Simulation summary

With HSE, we obtain for LuSc2N (R-3m) a formation energy of -0.92 eV atom⁻¹.
With r²SCAN, we obtain for MgIn2SnO6 (R3) an a-axis lattice constant of 5.382 Å, a lattice constant c of 14.30 Å, a ρ_calc of 6.509 g/cm³, an average nearest-neighbour interatomic distance of 2.066 Å, a shortest O–X distance (X in the first shell) of 2.043 Å and a maximum first-shell O–neighbour separation r_max of 2.272 Å.
With optB88-vdW, we obtain for NbAu5 (Cmmm) a V/N of 18.0 Å³ per atom.
With r2SCAN+rVV10, we obtain for CoC2N2S2 (C2/m) (at 0.5 GPa) a lowest zone-center optical phonon frequency (negative if imaginary) of 144.5 cm⁻¹.